Calculated properties

When Zr2GaN in P63/mmc is calculated with PBE, the bulk modulus is 145 GPa.
When Sc$_{3}$Cr$_{2}$O$_{3}$Cl$_{9}$ in #147 is calculated with r²SCAN+rVV10, the bulk modulus is 33 GPa.
When Mg$_{3}$Pd in #62 is calculated with PBE, the bulk modulus is 55 GPa.
When rock-salt scandium phosphide in #225 is calculated with r²SCAN, the bulk modulus is 103 GPa.
When CsNbO$_{3}$ (cesium niobate) in #2 is calculated with r²SCAN, the bulk modulus is 29 GPa.
We ran PBE on Zr$_{2}$FeNiGa$_{2}$ in #31 and found that its bulk modulus is 139 GPa.
When Cs$_{2}$SnO$_{3}$ (cesium stannate) in #63 is calculated with r²SCAN, the bulk modulus is 47 GPa.
When LuZrNi2H6 in Amm2 is calculated with r²SCAN, the bulk modulus is 138 GPa.
We ran r²SCAN on Li$_{2}$AgNbO$_{4}$ in #31 and found that its bulk modulus is 66 GPa.
We ran r²SCAN+rVV10 on TlGdS$_{2}$ in #166 and found that its bulk modulus is 51 GPa.
When Rh$_{2}$IrZn$_{5}$ in #62 is calculated with r²SCAN+rVV10, the bulk modulus is 183 GPa.
When Ca$_{2}$EuSbN in #123 is calculated with r²SCAN, the bulk modulus is 61 GPa.